At the r2SCAN level, Al2Cu2Ni3 (space group C2/m, No. 12) shows an absorption of a small sphere in water (400 to 700 nm) of 22 μm²/μm³ and an absorption of a small sphere in water (700 to 1350 nm) of 4.4 μm²/μm³.
According to r2SCAN, Ca2Pd3CuGe4 (space group P-4m2) has an absorption of a small sphere in water (400 to 700 nm) of 37 μm²/μm³ and an absorption of a small sphere in water (700 to 1350 nm) of 4.0 μm²/μm³.
At the r2SCAN level, InAg12Mg3 (space group P4/mmm, No. 123) shows an absorption of a small sphere in water (400 to 700 nm) of 26 μm²/μm³ and an absorption of a small sphere in water (700 to 1350 nm) of 0.62 μm²/μm³.
According to r2SCAN, Sc5MgN6 (space group C2/m, No. 12) has an absorption of a small sphere in water (400 to 700 nm) of 9.5 μm²/μm³ and an absorption of a small sphere in water (700 to 1350 nm) of 18 μm²/μm³.
At the r2SCAN level, GaZrH (space group Pnma, No. 62) shows an absorption of a small sphere in water (400 to 700 nm) of 13 μm²/μm³ and an absorption of a small sphere in water (700 to 1350 nm) of 5.0 μm²/μm³.
At the r2SCAN level, Ni3Co2 (space group I4/mmm, No. 139) shows an absorption of a small sphere in water (400 to 700 nm) of 12 μm²/μm³ and an absorption of a small sphere in water (700 to 1350 nm) of 3.7 μm²/μm³.
According to r2SCAN, GaNi10B3 (space group Fm-3m, No. 225) has an absorption of a small sphere in water (400 to 700 nm) of 17 μm²/μm³ and an absorption of a small sphere in water (700 to 1350 nm) of 4.5 μm²/μm³.
At the r2SCAN level, Al2IrCr (space group Fm-3m, No. 225) shows an absorption of a small sphere in water (400 to 700 nm) of 14 μm²/μm³ and an absorption of a small sphere in water (700 to 1350 nm) of 7.6 μm²/μm³.